## BeCdSi2P4 (I-4, no. 82)
DFT-LDA results
remark: doubtful: it includes the strain energy of another functional's geometry
enthalpy of formation: -0.26 eV atom⁻¹

## ordered Cd0.8Hg0.2Se (R3m, no. 160)
vdW-DF3-opt1 results
enthalpy of formation: -0.47 eV atom⁻¹

## Hg3Zn2Al (Cmmm, no. 65)
DFT-LDA results
remark: doubtful: it includes the strain energy of another functional's geometry
enthalpy of formation: 0.12 eV atom⁻¹

## VTi3Si2Ge2 (Pmmm, no. 47)
DFT (PBEsol) results
enthalpy of formation: -0.48 eV atom⁻¹

## Cd3Sc3As3SeS2 (Cm, no. 8)
DFT (PBEsol) results
remark: doubtful: it relaxed to a cell whose proportions differ from the given one's by over 8%
enthalpy of formation: -0.76 eV atom⁻¹

## NaBaOH (P4/nmm)
DFT (r2SCAN) results
enthalpy of formation: -1.47 eV atom⁻¹

## NiAuIn4 (P4/mmm, no. 123)
DFT (r2SCAN) results
enthalpy of formation: -0.25 eV atom⁻¹

## MgAgCl3 (R-3, no. 148)
DFT (r2SCAN) results
enthalpy of formation: -1.54 eV atom⁻¹

## HgSnSe2 (P4/mmm)
DFT (PBEsol) results
enthalpy of formation: -0.29 eV atom⁻¹

## ScZr2N3 (Immm, no. 71)
DFT-LDA results
remark: doubtful: it includes the strain energy of another functional's geometry
enthalpy of formation: -2.48 eV atom⁻¹

## NbMo2AlC2 (P63/mmc)
r2SCAN-L results
remark: doubtful: it includes the strain energy of another functional's geometry
enthalpy of formation: -0.35 eV atom⁻¹

## Mo2RhNi (P4/mmm, no. 123)
RPA@r2SCAN results
enthalpy of formation: -0.06 eV atom⁻¹

## AlSe (Pnnm)
DFT (r2SCAN) results
enthalpy of formation: -0.77 eV atom⁻¹

## YZr2Pt2Rh (I4mm, no. 107)
DFT (PBEsol) results
enthalpy of formation: -0.93 eV atom⁻¹

## NaGaSnO4 (I-4, no. 82)
MS1 results
enthalpy of formation: -1.74 eV atom⁻¹

## AgZr2Al (P4/mmm, no. 123)
DFT (PBEsol) results
enthalpy of formation: -0.31 eV atom⁻¹

## MgPbC4N4S4 (I-4, no. 82)
DFT (PBEsol) results
enthalpy of formation: -0.04 eV atom⁻¹

## Y2Ni3P4 (P-4m2, no. 115)
PET-OMat-S (machine-learned potential) results
enthalpy of formation: -1.06 eV atom⁻¹

## CaAg3B (P-6m2, no. 187)
DFT (r2SCAN) results
enthalpy of formation: 0.28 eV atom⁻¹

## RbPbSbBr6 (P312)
vdW-DF3-opt1 results
enthalpy of formation: -1.22 eV atom⁻¹

## ScCuTe2 (R3m)
DFT (r2SCAN) results
enthalpy of formation: -0.95 eV atom⁻¹

## ordered CGe0.5Si3.5 (R3m, no. 160)
DFT (r2SCAN) results
enthalpy of formation: 0.30 eV atom⁻¹

## SrBi2O4 (R-3m)
DFT (r2SCAN) results
remark: doubtful: it includes the strain energy of another functional's geometry
enthalpy of formation: -1.82 eV atom⁻¹

## Mg2Zn2S3Se (P3m1)
PET-OMat-S (machine-learned potential) results
enthalpy of formation: -1.05 eV atom⁻¹

## MgZrZn (P4/nmm)
DFT (PBEsol) results
enthalpy of formation: -0.13 eV atom⁻¹

## YCuSi (P4/nmm, no. 129)
DFT (r2SCAN) results
enthalpy of formation: -0.69 eV atom⁻¹

## BaCaSb2N2 (P-4m2, no. 115)
DFT (PBEsol) results
enthalpy of formation: -0.36 eV atom⁻¹

## La2Y2TeSe3At4 (Cm, no. 8)
PET-MAD-S 1.6+D3(BJ) (machine-learned potential) results
enthalpy of formation: -1.82 eV atom⁻¹

## In2Au4PBi (I4/mmm, no. 139)
AM05 results
remark: doubtful: it includes the strain energy of another functional's geometry
enthalpy of formation: 0.05 eV atom⁻¹

## WPdNi2 (I-4m2, no. 119)
MACE-MPA-0 (machine-learned potential) results
enthalpy of formation: -0.02 eV atom⁻¹

## tetragonal SrSnO3 (I4/mcm, no. 140)
DFT (PBEsol) results
enthalpy of formation: -2.31 eV atom⁻¹

## ReMo2Se2Te4 (P-6m2)
DFT (r2SCAN) results
remark: doubtful: it includes the strain energy of another functional's geometry
enthalpy of formation: -0.24 eV atom⁻¹